Crystal  Space group  Functional  Result
Sr3BiO3Cl3  Pnma  DFT-r2SCAN  elastic constant (C44) 12.0 GPa; elastic constant (C55) 12.6 GPa; elastic constant (C66) 14.3 GPa
MnAg3Zn4  #123  DFT-r2SCAN  elastic constant (C11) 153 GPa; elastic constant (C12) 62.0 GPa; elastic constant (C13) 98.5 GPa; elastic constant (C33) 109 GPa; elastic constant (C44) 63.2 GPa; elastic constant (C66) 32.7 GPa
Tm2CoGe2  #12  DFT-r2SCAN  elastic constant (C44) 68.6 GPa; elastic constant (C55) 63.0 GPa; elastic constant (C66) 65.9 GPa; elastic constant (C15) -5.2 GPa; elastic constant (C25) 10.3 GPa; elastic constant (C35) 7.0 GPa
BaNiFeF7  #9  r2SCAN+U  elastic constant (C46) 2.5 GPa